First-principles data

crystal; space group; system; theory; remark; result
copper metasilicate (CuSiO3); No. 10; -; r2SCAN+U+rVV10; -; "maximum local moment m_max 0.75 μ_B; saturation magnetisation μ_0M_s 0.00 T; energetic preference for ferromagnetism over the lowest-lying alternative ordering -2 meV per magnetic atom"
BPH; No. 164; Si_P; the study of a defect (r2SCAN+rVV10, against HSE06's band edges); -; formation energy of the defect with the Fermi level at mid-gap, under growth conditions that favour it 0.73 eV
Sn3O2F2; No. 36; light: sun, lifetime: 1, gap: HSE06, bands: semilocal; AMSET (on r2SCAN's bands); without piezoelectric scattering; "electron mobility in the cell 33.5 cm²/Vs; μp in the cell 8.3 cm²/Vs"
Na7BiS2; I41md; (110) surface; r2SCAN+rVV10; -; γ_surf 0.48 J/m^2
cobalt chromate (CoCrO4); No. 63; -; r2SCAN+U; -; enthalpy of formation -1.59 eV atom⁻¹
Se5S (10-1); No. 1; -; r2SCAN+rVV10; -; γ_surf 0.21 J/m^2
LiCdAl3Si3O12; P-3; -; r2SCAN; -; "modulus of rigidity 39 GPa; Young's modulus 103 GPa"
BeAl2C2; No. 122; -; r2SCAN; -; cell volume per atom 10.0 Å3/atom